Simulation summary

crystal & symmetry & system & theory & remark & result \\
\hline
Ta$_{8}$Ir & #139 & - & DFT (PBEsol) & - & DOS near E$_{F}$ (about ±0.4 eV) 0.894 states/eV per atom \\
MgCdZnSe$_{3}$ & #44 & Ga at the Zn position (Ga$_{Zn}$), 1 out of 5 & HSE06 hybrid DFT & - & calculated maximum bandgap in the neighbourhood of the Fermi energy 1.921 eV; calculated energy of the lowest unoccupied state relative to the highest occupied state 0.000 eV \\
CrMn$_{2}$C & #63 & - & r2SCAN meta-GGA & - & lattice parameter along the a axis 2.678 angstrom; lattice constant b 8.227 angstrom; c-axis lattice parameter 6.582 angstrom \\
Cu$_{5}$SnAs & #123 & neutral Cu vacancy defect (Vac$_{Cu}$) (11-fold site), 28-atom cell, chemical potentials of the pure elements & r2SCAN meta-GGA & - & E$_{f}$ 0.0 eV \\
BeZnS$_{2}$ & #122 & - & DFT (PBEsol) & - & ΔE$_{f}$ -1.0 eV/atom \\
Sc$_{10}$Sn$_{3}$Sb$_{3}$ & #189 & neutral antisite Sc on the Sn sublattice (Sc$_{Sn}$), 32-atom simulation cell & r²SCAN+SOC & - & DOS near E$_{F}$ (about ±0.4 eV) 0.894 states/eV per atom \\
AlB2-type HfB2 & P6/mmm & (11-20) surface, 10.9 Å film & DFT (PBEsol) & - & DOS near E$_{F}$ (about ±0.2 eV) 0.425 states/eV per atom \\
(100) PdPtGe surface & #129 & 7.7 Å thin film & r²SCAN+SOC & - & γ$_{surf}$ 1.4 J m-2 \\
SrPd2InSi & P4/nmm & neutral Pd-on-In antisite, 30-atom cell, from the pure elements & rev-vdW-DF2 & doubtful: it includes the strain energy of another functional's geometry & E$_{f}$ 0.0 eV \\
(101) AgSn surface & #87 & 8.9 Å thin film & DFT-LDA & - & calculated energy gap 0.0 eV \\
GaAlSSe$_{2}$ & #9 & neutral Se vacancy defect (Vac$_{Se}$) (next to 2 Al and 1 Ga), 30-atom cell, chemical potentials of the pure elements & r2SCAN meta-GGA & - & E$_{f}$ 3.5 eV \\
KAuCdS$_{2}$ & #13 & - & HISS & - & calculated maximum bandgap in the neighbourhood of the Fermi energy 3.353 eV; calculated energy of the lowest unoccupied state relative to the highest occupied state 3.353 eV \\